First-principles data

Compound, Case, Theory, Remark, Result
scission of surface-bound CCHCHCHCCHCHC into surface-bound CHCHCHC and CCHCHC on Rh(111) predosed with O to 6.0 atoms/nm², lateral cell area: 1.01 nm², harmonic transition-state theory on r2SCAN+rVV10//rev-vdW-DF2, "the same calculation in rev-vdW-DF2 missed its lab check on clean surfaces' barriers; the layer rearranges into a higher form than its reference, and a lower one may exist; the slab's lower magnetic state isn't used", log₁₀ of the forward rate constant kf (s⁻¹) at 200 °C 0.9; log₁₀ of the forward rate constant kf (s⁻¹) at 300 °C 3.0; log₁₀ of the forward rate constant kf (s⁻¹) at 400 °C 4.6
reaction Ru(MeCp)2* + H* → Ru(MeCp)* + MeCpH* on Ru(0001) precovered with 10.1 H per nm², "1.59 nm² cell, MeCpH: 1-methylcyclopentadiene", harmonic transition-state theory on rev-vdW-DF2, "this method missed its lab check on clean surfaces' barriers; the search may have missed a lower arrangement of the layer; the path may rise further; only an estimate, as no saddle converged; may be too fast, as any rise to the separated fragments isn't counted", "log10 k_fwd (s⁻¹ per site, unit coverages) at 200 °C 0.7; log10 k_fwd (s⁻¹ per site, unit coverages) at 300 °C 2.8; log10 k_fwd (s⁻¹ per site, unit coverages) at 400 °C 4.2"